Relaxed structures from a DFT study of these cases:
- bulk polar (Pca21) ZrO2; stress-free
- bulk bcc W; stress-free
- a shorted capacitor of polar (Pca21) ZrO2 (001) between W(110) electrodes; 8 cation planes thick, bcc W strained to fit the film, abrupt single-domain model

They can include metastable forms, forms that only their symmetry keeps from distorting, and reference structures, such as a clean host or a free molecule. Many lattices were held, and may come from another functional. Learned potentials proposed many of the starting structures, and made any amorphous part.

A periodic stack of film and electrode (3 H, 96 O, 55 W and 48 Zr atoms), relaxed in r2SCAN+rVV10 with its third lattice vector free:
202
Lattice="5.2694 0 0 0 15.1772 0 1.3382 -4.8558 31.8635" pbc="T T T"
Zr 5.154 15.059 0.012
O 3.377 6.053 0.64
O 3.459 0.977 0.745
O 0.82 1.533 0.745
O 0.737 6.629 0.692
O 3.408 11.114 0.82
O 0.803 11.655 0.754
O 4.02 3.584 1.097
O 1.37 4.035 1.068
O 3.976 8.626 1.165
O 1.345 9.082 1.197
O 4.059 13.689 1.196
O 1.443 14.12 1.186
Zr 2.737 5 2.425
Zr 2.784 -0.073 2.501
Zr 0.113 2.599 2.451
Zr 0.109 7.673 2.48
Zr 2.741 10.03 2.518
Zr 0.149 12.686 2.499
O 4.544 0.931 3.233
O 1.897 1.61 3.203
O 4.514 5.97 3.16
O 1.884 6.666 3.187
O 4.534 11.025 3.248
O 1.898 11.709 3.265
O 3.792 3.614 3.68
O 1.163 3.98 3.673
O 3.809 8.652 3.736
O 1.17 9.026 3.748
O 3.82 13.723 3.749
O 1.184 14.091 3.743
Zr 5.077 -0.096 5.041
Zr 2.44 2.606 5.004
Zr 5.064 4.968 4.989
Zr 2.428 7.664 5.031
Zr 5.072 10.032 5.051
Zr 2.441 12.736 5.052
O 3.299 0.906 5.73
O 0.671 1.616 5.721
O 3.295 5.956 5.701
O 0.65 6.673 5.705
O 3.298 11.022 5.747
O 0.667 11.734 5.76
O 1.376 3.988 6.246
O 4.015 3.593 6.251
O 4.004 8.648 6.284
O 1.375 9.038 6.289
O 4.012 13.713 6.303
O 1.376 14.108 6.304
Zr 5.397 2.606 7.549
Zr 2.76 4.963 7.543
Zr 2.77 -0.087 7.581
Zr 5.392 7.666 7.561
Zr 2.757 10.032 7.575
Zr 5.402 12.732 7.591
O 1.908 1.627 8.247
O 4.535 5.952 8.238
O 1.907 6.68 8.232
O 4.547 0.897 8.259
O 4.54 11.017 8.263
O 1.905 11.742 8.283
O 3.821 3.59 8.807
O 1.188 3.987 8.804
O 3.822 8.653 8.822
O 1.183 9.043 8.823
O 3.829 13.712 8.85
O 1.197 -1.066 8.855
Zr 5.063 -0.094 10.127
Zr 2.431 2.607 10.096
Zr 5.064 4.961 10.084
Zr 2.431 7.67 10.089
Zr 5.068 10.037 10.105
Zr 2.429 12.744 10.132
O 3.278 0.883 10.783
O 0.644 1.638 10.764
O 3.283 5.95 10.77
O 0.642 6.689 10.755
O 3.28 11.012 10.78
O 0.649 11.754 10.808
O 3.998 -1.474 11.4
O 1.362 -1.06 11.415
O 4.002 3.587 11.353
O 1.363 3.993 11.353
O 3.996 8.656 11.356
O 1.368 9.048 11.354
Zr 5.402 2.6 12.631
Zr 2.765 4.959 12.62
Zr 5.391 7.67 12.607
Zr 2.754 10.042 12.628
Zr 2.786 -0.08 12.672
Zr 5.412 12.739 12.676
O 4.594 0.85 13.276
O 1.949 1.674 13.257
O 4.546 5.948 13.287
O 1.904 6.688 13.273
O 4.566 10.986 13.283
O 1.937 11.777 13.319
O 3.838 3.58 13.895
O 1.198 4.006 13.906
O 3.824 8.64 13.9
O 1.193 9.043 13.883
O 3.867 -1.486 13.959
O 1.233 -1.041 13.989
Zr 2.406 7.626 15.139
Zr 5.04 9.987 15.132
Zr 5.061 -0.09 15.221
Zr 2.404 2.664 15.16
Zr 5.04 4.978 15.156
Zr 2.414 12.776 15.222
O 3.265 0.901 15.704
O 5.915 1.665 15.71
O 3.231 5.898 15.766
O 5.883 6.68 15.834
O 3.332 11.033 15.802
O 0.672 11.737 15.777
O 1.302 8.981 16.42
O 3.91 -1.403 16.518
O 3.956 3.563 16.466
O 1.277 4.06 16.498
O 3.889 8.658 16.467
O 1.291 -1.106 16.641
Zr 2.643 10.049 17.634
Zr 5.206 -2.606 17.654
Zr 2.766 0.085 17.652
Zr 5.436 2.607 17.653
Zr 2.814 4.858 17.734
Zr 5.357 7.719 17.693
O 2.14 2.006 18.013
O 4.775 0.707 18.062
O 6.024 10.738 18.18
O 3.317 11.901 18.233
O 4.042 6.345 18.259
H 4.641 4.181 18.648
O 1.426 6.299 18.59
H 4.165 9.239 18.662
H 1.477 -1.36 19.057
W 2.118 2.23 20.107
W 4.902 0.779 20.156
W 6.058 10.455 20.186
W 4.465 3.567 20.304
W 1.589 4.961 20.308
W 4.067 6.348 20.33
W 1.321 7.715 20.294
W 3.669 9.063 20.348
W 3.228 11.848 20.269
W 5.574 -1.958 20.426
W 2.6 -0.573 20.416
W 3.596 1.512 22.429
W 5.991 2.86 22.425
W 1.694 -2.685 22.503
W 4.083 -1.257 22.5
W 1.196 0.17 22.458
W 3.093 4.255 22.457
W 5.508 5.66 22.465
W 2.644 7.023 22.49
W 5.068 8.411 22.49
W 2.166 9.782 22.487
W 4.573 11.141 22.486
W 2.643 -0.565 24.65
W 2.188 2.193 24.631
W 4.574 3.571 24.624
W 3.111 -3.327 24.681
W 5.512 -1.945 24.671
W 5.047 0.814 24.654
W 1.688 4.951 24.652
W 4.082 6.337 24.687
W 1.207 7.708 24.699
W 3.6 9.09 24.699
W 5.979 10.455 24.702
W 3.629 1.487 26.816
W 6.05 2.862 26.817
W 3.154 4.245 26.828
W 4.511 -4.013 26.885
W 1.671 -2.622 26.867
W 4.076 -1.259 26.893
W 1.223 0.115 26.886
W 5.523 5.63 26.856
W 2.644 7.037 26.924
W 2.104 9.769 26.9
W 5.001 8.371 26.957
W 4.61 3.443 28.896
W 1.822 4.958 28.941
W 2.743 -0.434 29.048
W 5.076 0.877 28.995
W 5.804 10.54 28.994
W 2.888 -3.308 29.064
W 5.462 -2.07 29.105
W 2.156 2.165 29.081
W 4.255 6.152 29.131
W 1.238 7.493 29.147
W 3.466 9.174 29.062
O 2.016 -1.748 30.428
O 4.608 -0.645 30.453
O 1.962 3.688 30.599
O 4.535 4.562 30.639
O 4.936 9.445 30.559
O 2.194 8.581 30.657
Zr 3.789 -2.299 31.826
Zr 6.376 0.182 31.79
Zr 3.722 2.883 31.797
Zr 3.857 7.854 31.831
Zr 6.354 5.218 31.856

A periodic stack of film and electrode (3 H, 96 O, 55 W and 48 Zr atoms), relaxed in r2SCAN+rVV10 with its third lattice vector free:
202
Lattice="5.2694 0 0 0 15.1772 0 -2.5813 2.0656 31.8423" pbc="T T T"
Zr 2.529 2.603 -0.003
O 3.386 11.094 0.624
O 0.798 1.537 0.706
O 3.46 6.023 0.735
O 0.746 11.673 0.691
O 3.42 0.98 0.823
O 0.788 6.603 0.802
O 4.017 8.631 1.099
O 1.375 9.083 1.057
O 4.086 3.58 1.17
O 1.458 3.999 1.164
O 3.997 13.671 1.168
O 1.36 14.136 1.186
Zr 2.746 10.044 2.424
Zr 0.153 2.563 2.487
Zr 2.795 4.994 2.501
Zr 0.116 7.664 2.474
Zr 0.131 12.716 2.491
Zr 2.767 15.082 2.524
O 4.529 11.016 3.148
O 4.555 0.899 3.239
O 1.914 1.596 3.23
O 4.544 5.99 3.24
O 1.907 6.667 3.214
O 1.908 11.727 3.175
O 3.832 3.597 3.73
O 1.194 3.969 3.726
O 3.801 8.672 3.688
O 1.181 9.047 3.676
O 3.836 13.701 3.737
O 1.194 14.086 3.744
Zr 2.456 2.612 5.042
Zr -0.177 4.959 5.038
Zr 2.454 7.661 5.016
Zr -0.195 10.025 4.997
Zr 2.445 12.72 5.034
Zr -0.179 15.084 5.054
O 3.309 0.893 5.726
O 0.683 1.616 5.74
O 3.314 5.957 5.728
O 0.681 6.674 5.716
O 3.307 11.008 5.695
O 0.662 11.736 5.689
O 1.387 9.047 6.249
O 4.028 3.585 6.291
O 1.393 3.986 6.293
O 4.028 8.646 6.255
O 4.018 13.7 6.285
O 1.389 14.096 6.288
Zr 2.777 10.016 7.549
Zr 0.154 2.61 7.585
Zr 2.79 4.965 7.58
Zr 0.145 7.661 7.554
Zr 0.141 12.722 7.565
Zr 2.778 15.086 7.575
O 4.567 0.886 8.242
O 4.568 5.944 8.248
O 1.93 6.685 8.234
O 4.558 11.001 8.225
O 1.929 11.741 8.219
O 1.93 1.626 8.26
O 3.854 3.581 8.841
O 1.221 3.99 8.847
O 3.843 8.64 8.808
O 1.21 9.044 8.804
O 3.847 13.703 8.822
O 1.209 14.101 8.822
Zr 2.449 2.616 10.128
Zr -0.188 4.956 10.124
Zr 2.448 7.658 10.096
Zr -0.188 10.014 10.087
Zr 2.449 12.725 10.093
Zr -0.182 15.089 10.106
O 0.655 6.695 10.749
O 0.656 11.75 10.741
O 3.292 0.876 10.757
O 0.66 1.64 10.779
O 3.29 5.929 10.765
O 3.294 10.995 10.751
O 1.375 9.047 11.35
O 4.011 3.574 11.392
O 1.374 3.995 11.406
O 4.013 8.637 11.352
O 4.01 13.702 11.359
O 1.382 14.106 11.354
Zr 0.146 7.654 12.629
Zr 2.782 10.009 12.618
Zr 0.143 12.724 12.61
Zr 2.781 15.091 12.631
Zr 0.162 2.614 12.67
Zr 2.797 4.969 12.665
O 1.964 6.731 13.236
O -0.667 16.021 13.245
O 1.97 1.668 13.274
O -0.661 5.895 13.252
O -0.701 10.988 13.259
O 1.93 11.752 13.252
O 3.887 3.562 13.944
O 3.85 8.626 13.896
O 1.214 9.063 13.898
O 3.859 13.683 13.909
O 1.225 14.105 13.882
O 1.254 4.016 13.982
Zr 2.424 12.673 15.132
Zr -0.197 15.049 15.129
Zr 2.444 2.638 15.205
Zr -0.199 4.971 15.201
Zr 2.401 7.711 15.153
Zr -0.222 10.03 15.151
O 0.659 1.652 15.71
O 3.249 5.936 15.673
O 0.628 6.734 15.674
O 3.23 10.938 15.735
O 3.321 16.052 15.717
O 0.609 11.748 15.787
O 1.347 14.009 16.423
O -1.335 3.655 16.504
O -1.311 8.613 16.472
O 1.27 9.113 16.486
O 3.931 13.735 16.496
O 1.306 3.942 16.644
Zr 0.002 2.482 17.633
Zr 2.756 5.126 17.635
Zr 2.691 15.084 17.638
Zr 0.145 7.691 17.67
Zr 2.814 9.864 17.725
Zr 0.084 12.784 17.677
O -0.517 5.787 18.033
O 2.108 7.04 17.988
O 3.312 1.79 18.141
O 0.73 15.788 18.083
O -1.136 11.287 18.194
O 1.476 11.373 18.593
W 3.178 1.765 20.143
W -0.388 5.778 20.09
W 2.109 7.281 20.069
W 0.701 15.484 20.082
W 1.503 9.966 20.245
W -1.209 11.389 20.244
W 1.315 12.766 20.233
W -0.834 8.62 20.267
W -1.627 14.138 20.265
W 0.228 3.122 20.413
W 2.57 4.476 20.399
W 1.647 2.372 22.435
W 1.144 5.225 22.435
W -1.734 6.564 22.41
W 0.659 7.904 22.386
W 3.04 9.293 22.41
W 0.2 10.701 22.408
W 2.598 12.052 22.411
W -0.236 13.456 22.393
W 2.148 14.838 22.383
W -0.733 16.198 22.415
W -1.241 3.803 22.454
W 3.105 1.715 24.593
W 0.215 3.108 24.629
W 2.582 4.483 24.631
W -0.302 5.874 24.623
W 2.092 7.248 24.627
W -0.778 8.633 24.598
W 1.622 9.991 24.617
W -1.227 11.379 24.602
W 1.184 12.756 24.607
W -1.689 14.123 24.587
W 0.707 15.499 24.578
W 1.654 2.38 26.789
W -1.225 3.808 26.849
W -1.763 6.562 26.817
W 0.621 7.943 26.827
W 3.044 9.341 26.793
W 0.186 10.679 26.838
W 2.606 12.058 26.838
W -0.25 13.437 26.773
W 2.176 14.815 26.777
W -0.715 16.189 26.777
W 1.149 5.142 26.877
W 1.94 7.312 28.908
W 1.184 12.825 28.941
W 0.728 15.394 28.854
W -2.048 16.908 28.879
W 2.645 4.381 28.99
W -0.371 5.916 28.973
W -1.149 11.517 28.996
W -1.723 14.12 29.038
W 0.393 2.937 29.097
W -0.916 8.626 29.051
W 1.604 9.891 29.057
H -1.248 2.941 30.11
H 1.379 3.749 30.408
O -1.892 10.226 30.381
O 0.726 11.313 30.406
O 1.053 6.197 30.497
O -1.658 5.418 30.569
O -1.914 15.611 30.567
O 0.703 16.479 30.609
H -0.823 7.91 30.675
Zr 2.592 7.03 31.809
Zr -0.145 9.647 31.794
Zr 2.465 12.14 31.775
Zr -0.185 14.841 31.773
Zr 2.46 17.143 31.827
